Calculated properties

Formula	System	Method	Remark	Result
ZnSe (F-43m) with P on 3.12% of the Se sites (6.9×10²⁰ cm⁻³)	periodic array of neutral dopants, at the undoped r2SCAN lattice, no spin-orbit coupling	LAK on r2SCAN geometries	the same calculation in HSE06 missed its lab check	rise of the absorption edge 0.194 eV; optical effective mass of the holes 0.740 m_e; unscreened plasma energy 1.13 eV
F-43m InAs containing 5.6×10²⁰ cm⁻³ of Ca_In defects (3.12% of In sites)	ordered doping with neutral centers, lattice parameters constrained to undoped r2SCAN+rVV10 values, excluding spin-orbit coupling	TASK on r2SCAN geometries	the same calculation in HSE06 missed its lab check	rise of the absorption edge 0.449 eV; optical effective mass of the holes 0.536 m_e; unscreened plasma energy 1.20 eV
rutile GeO2 (P42/mnm) with Cl on 2.08% of the O sites (1.5×10²¹ cm⁻³)	periodic array of neutral dopants, at the undoped r2SCAN lattice, no spin-orbit coupling	TASK on r2SCAN geometries	the same calculation in HSE06 missed its lab check	rise of the absorption edge (undoped host with as many electrons in rigid bands) 1.458 eV; optical effective mass (undoped host with as many electrons in rigid bands) 0.500 m_e; unscreened plasma energy (undoped host with as many electrons in rigid bands) 2.03 eV
InN:Se (P63mc, [Se] = 2.0×10²¹ cm⁻³, 6.25% of N sites)	neutral dopants on a regular lattice, r2SCAN cell of the dopant-free crystal, SOC off	TASK on r2SCAN geometries	the same calculation in HSE06 missed its lab check	rise of the absorption edge (undoped host with as many electrons in rigid bands) 2.334 eV; optical effective mass (undoped host with as many electrons in rigid bands) 0.525 m_e; unscreened plasma energy (undoped host with as many electrons in rigid bands) 2.30 eV
F-43m GaSb containing 2.7×10²⁰ cm⁻³ of Zn_Ga defects (1.56% of Ga sites)	ordered doping with neutral centers, lattice parameters constrained to undoped r2SCAN+rVV10 values, excluding spin-orbit coupling	r2SCAN	the same calculation in HSE06 missed its lab check	rise of the absorption edge 0.299 eV; optical effective mass of the holes 0.307 m_e; unscreened plasma energy 1.11 eV
Si-doped InGaZnO4 (R3m, 4% of Zn sites, 4.9×10²⁰ cm⁻³)	crystalline, Ga and Zn in distinct layers, ordered neutral dopants, lattice constants fixed at pristine r2SCAN values, dopant site symmetry m, SOC neglected	r2SCAN	the same calculation in HSE06 missed its lab check	rise of the absorption edge (undoped host with as many electrons in rigid bands) 1.141 eV; optical effective mass (undoped host with as many electrons in rigid bands) 0.415 m_e; unscreened plasma energy (undoped host with as many electrons in rigid bands) 1.81 eV